AM05 gives ordered Cd$_{0.2}$Mg$_{0.8}$S [Cm] a computed largest E$_{g}$ near the Fermi energy of 2.435 eV and a computed HOMO-LUMO gap of 2.435 eV.